Compound & Symmetry & Case & Theory & Result \\
\hline
SiSe2 & P21/c, no. 14 & - & r2SCAN+D3(BJ) & shortest Si nearest-neighbor distance 2.279 Å \\
Ca8Pd6CuAg & Fmm2, no. 42 & -3% biaxial strain in the (100) plane & r²SCAN & lattice constant a 8.247 Å; lattice constant b 8.521 Å; c-axis lattice parameter 21.14 Å; density 5.056 g/cm³; avg. NN distance rNN 2.802 Å; distance from copper to the closest atom in its first coordination shell 2.513 Å \\
Si & Ia-3, no. 206 & -3% uniaxial strain along [110] & LDA & strain energy Es 8.308 meV per atom; uniaxial stress (+ tensile, − compressive) -4.776 GPa \\
BaMgAu & P-62m & +3% uniaxial strain along [11-20], other dimensions held & GGA-PBEsol & strain energy Es 2.578 meV per atom; uniaxial stress (+ tensile, − compressive) 0.961 GPa \\